First-principles data

We ran DFT-r2SCAN on P_Si with additional H near the SiO$_2$/Si(001) interface of model 3 (7.7 Å from interface 1 on the Si side) (remark: one site in one model; the passivant doesn't stay bonded at the defect; its depth differs with its charge; the same calculation in HSE06 missed its lab check) and found that its transition level above valence band of Si (+2/0) is 0.07 eV. When O interstitial near the interfaces of HfO$_2$ on SiO$_2$ on Si(110) (1.6 Å into the amorphous HfO2 from interface 3, the second interface of SiO2 with HfO2, bonded to 2 Hf + 1 O at charge 0, bonded to 3 Hf at charge -2) is calculated with DFT-r2SCAN (remark: one site in one model; one charge is only metastable; the defect moves or rebonds away from this site; the same calculation in HSE06 missed its lab check), the transition level above valence band of Si (0/-2) is -0.87 eV. We ran DFT-HSE06 on a Si vacancy with added H near the interface of Si4O5N2 on Si(001) (3.4 Å into the Si from interface 1) (remark: one site in one model; this method missed its lab check) and found that its transition level above valence band of Si (+1/0) is 0.10 eV and its transition level above valence band of Si (0/-1) is 0.73 eV. We ran DFT-r2SCAN on interstitial H near the Si(001)/Si$_3$N$_4$ interface (on the a-Si$_3$N$_4$ side, 1.5 Å from interface 2, bonds: 1 N at charge +1, 1 Si at charge -1) (remark: one site in one model; a metastable level in HSE06; the H stays a proton, with its electrons on the stack's own atoms; its depth differs with its charge; the same calculation in HSE06 missed its lab check) and found that its transition level above valence band of Si (0/-1) is 0.50 eV.